Computed values

Formula  Space group  System  Method  Remark  ΔE_sub [eV]
monoclinic Cd3Hg3STe5  Cm  Au dopant on a Hg site (site 1 of 3), 1 of 9 replaced  RPBE  doubtful: it includes the strain energy of another functional's geometry  1.43
monoclinic W3MoSe4Te4  Pm  Ta dopant on a W site (next to 4 Se, 2 Te and 2 W), 1 of 6 replaced  DFT-LDA  doubtful: it includes the strain energy of another functional's geometry  -0.74
beta-SiC  -  In dopant on a Si site, 1 of 27 replaced  r2SCAN+D3(BJ)-ATM  -  4.63
Cu3Au-type Pt3Pb  -  Sb dopant on a Pb site, 1 of 8 replaced  rev-vdW-DF2  -  -0.23
zeta′-Au5Sn  -  In dopant on a Sn site, 1 of 4 replaced  PET-OMAD-S (machine-learned potential)  -  -0.27
tetragonal ordered In0.5Al0.5P  P-4m2  Cd dopant on an Al site, 1 of 8 replaced  DFT (PBE)  doubtful  1.76
trigonal ScAgSn  P31m  Al dopant on a Sn site (next to 6 Ag and 3 Sc), 1 of 9 replaced  r2SCAN+SOC  doubtful: it includes the strain energy of another functional's geometry  0.06
monoclinic PdAs2  C2/c  Pt dopant on a Pd site, 1 of 18 replaced  DFT-LDA  -  -0.16
NbMoPt4Si6  Pm  Zn substituting for Pt (site 3 of 4), 1 in 8  PET-OMat-S (machine-learned potential)  -  1.67
pyrargyrite Ag3SbS3  R3c  Bi dopant on a Sb site, 1 of 4 replaced  SevenNet-l3i5+D3(BJ) (machine-learned potential)  -  -0.15
orthorhombic Co3NiSi8  Pmmm  As dopant on a Si site (next to 4 Co), 1 of 16 replaced  DFT-LDA  doubtful: it includes the strain energy of another functional's geometry  0.93
rhombohedral NaNbO3  R3c  N dopant on an O site, 1 of 18 replaced  DFT (PBE)  -  5.17
hexagonal WMoS2Te2  P-6m2  Cl dopant on a S site, 1 of 8 replaced  rev-vdW-DF2  -  0.88
Ga3Te4  I41/amd  Ge substituting for Ga (6-fold site), 1 in 12  PET-OMat-S (machine-learned potential)  -  0.32
monoclinic Cd3ZnS2Se2  Pm  In dopant on a Cd site (site 3 of 3), 1 of 12 replaced  DFT (PBE)  -  0.75
monoclinic Ge4S2SeTe  Pm  I dopant on a Te site, 1 of 4 replaced  r2SCAN+rVV10  -  0.47